{"formula": "Ba5CdPt2", "sg": "I4/mcm", "xc": "r2SCAN meta-GGA", "density [g/cm³]": 6.50, "cohesive energy [eV/atom]": 3.42}
{"formula": "GeH", "sg": "P-3m1", "xc": "r2SCAN+rVV10", "density [g/cm³]": 3.57, "energy above competing phases [meV/atom]": 111, "cohesive energy [eV/atom]": 3.09}
{"formula": "AgCrOF5", "sg": "Cm", "xc": "r2SCAN meta-GGA", "density [g/cm³]": 4.44, "energy above competing phases [meV/atom]": 93, "cohesive energy [eV/atom]": 3.66}
{"formula": "AgAuF8", "sg": "C2/m", "xc": "DFT (PBE)", "density [g/cm³]": 4.39, "cohesive energy [eV/atom]": 2.33}
{"formula": "Tm4Ag9In3", "sg": "Pm-3m", "xc": "DFT (PBE)", "density [g/cm³]": 9.95, "energy above competing phases [meV/atom]": 15, "states at Fermi level [per eV per atom]": 0.39}
{"formula": "Cs6Ni2O7", "sg": "C2/m", "xc": "r2SCAN meta-GGA", "density [g/cm³]": 4.86, "cohesive energy [eV/atom]": 3.44}
{"formula": "In2MgSe4", "sg": "Fd-3m", "xc": "r2SCAN+rVV10", "density [g/cm³]": 5.26, "energy above competing phases [meV/atom]": 10, "cohesive energy [eV/atom]": 3.47}
{"formula": "Co2Ga2S3Se2", "sg": "P-3m1", "xc": "r2SCAN meta-GGA", "density [g/cm³]": 4.61, "energy above competing phases [meV/atom]": 90, "cohesive energy [eV/atom]": 3.78}